zinc monoxide (ZnO), oxygen–zinc divacancy, charge +2, spin 1, about Cs symmetry, nucleus: Zn with 4 O at 1.93 to 2.00 Å, 2.0 Å from the atom with the most spin, mean of 2 alike / r²SCAN on HSE06 geometries (remark: the isotropic part lacks core polarization) / a_iso(⁶⁷Zn) -10.1 MHz / ⁶⁷Zn dipolar hyperfine coupling T (A∥ = a_iso + 2T) -1.08 MHz
monoclinic indium gallium zinc oxide (InGaZnO4) (space group P2/m), substitutional Sn on the Ga site adjacent to a missing Zn atom, Ga and Zn ordered in rows, charge 0, spin 1/2, about C1 symmetry, nucleus: Zn with 4 O at 1.96 to 2.01 Å, 4.4 Å from the atom with the most spin / PBEsol on HSE06 geometries (remark: this charge is never the stable one; the isotropic part lacks core polarization) / a_iso(⁶⁷Zn) -4.46 MHz / ⁶⁷Zn dipolar hyperfine coupling T (A∥ = a_iso + 2T) 1.20 MHz